Relaxed structures from a DFT study of the gas-phase protolysis GeCl4 + (CH3)2NNH2 → GeCl3NHN(CH3)2 + HCl

They can include metastable forms and fragments. Learned potentials proposed many of the starting structures.

A free molecule (2 C, 3 Cl, 1 Ge, 7 H and 2 N atoms, singlet), relaxed in ωB97X-D3(BJ):
15
pbc="F F F"
C 1.13 0.938 -0.752
H 1.318 1.575 0.123
H 0.603 1.535 -1.526
H 2.098 0.613 -1.162
N 0.361 -0.231 -0.35
C 0.144 -1.168 -1.444
H -0.409 -2.038 -1.066
H -0.43 -0.713 -2.277
H 1.119 -1.504 -1.828
N -0.875 0.135 0.223
H -1.373 0.891 -0.24
Ge -0.893 0.031 2.016
Cl -0.729 -1.988 2.625
Cl -2.744 0.839 2.67
Cl 0.681 1.088 2.987
